Computed values

Calculations on Sc-doped polar orthorhombic ZrO$_2$ (Pca2₁) with Sc on 12.5% of cation sites and charge-compensating vacancies on 3.12% of O sites (one Zr$_{28}$Sc$_4$O$_{62}$ quasi-random supercell as a single-domain (111) film, equibiaxial strain of 0%, Voigt axes set with 1 on the long axis and 3 on the polarization vector counted from the fluorite structure) with r²SCAN+rVV10 (remark: the polar phase is strongly distorted; functionals disagree widely) yield a clamped-ion term e33^(0) of 0.51 C/m² and an e33 − e33^(0), with e33^(0) the clamped-ion term of -0.64 C/m².
With r²SCAN+rVV10, we obtain for polar Pca2₁ Hf$_{0.5}$Zr$_{0.5}$O$_2$ with cation-site Gd and anion-site F fractions of 12.5% and 6.25% respectively (σ = 0, Hf$_{14}$Zr$_{14}$Gd$_4$O$_{60}$F$_4$ SQS (one configuration), monodomain, direction 1 = longest axis, direction 3 = +P defined from the fluorite structure) a clamped-ion term e33^(0) of 0.56 C/m², an e33 − e33^(0), with e33^(0) the clamped-ion term of -1.99 C/m² and a clamped-ion component C33 of the elastic tensor of 412 GPa.
With r²SCAN+rVV10, we obtain for C-substituted o-ZrO$_2$ (Pca2₁, polar) with C on 3.12% of anion sites and compensating vacancies on 3.12% of O sites (fully relaxed (zero stress), Zr$_{32}$C$_2$O$_{60}$ supercell, single ferroelectric domain, Voigt axes 1 ∥ long lattice vector and 3 ∥ P counted from fluorite) a clamped-ion term e33^(0) of 0.58 C/m², an e33 − e33^(0), with e33^(0) the clamped-ion term of -1.41 C/m² and a clamped-ion component C33 of the elastic tensor of 427 GPa.
Calculations on Pca2₁ Hf$_{0.5}$Zr$_{0.5}$O$_2$ with Sc on 12.5% and W on 6.25% of the cation sites (σ = 0, Hf$_{13}$Zr$_{13}$Sc$_4$W$_2$O$_{64}$ SQS (one configuration), monodomain, direction 1 = longest axis, direction 3 = +P defined from the fluorite structure) with r²SCAN+rVV10 yield a clamped-ion term e33^(0) of 0.63 C/m², an e33 − e33^(0), with e33^(0) the clamped-ion term of -2.37 C/m² and a clamped-ion component C33 of the elastic tensor of 441 GPa.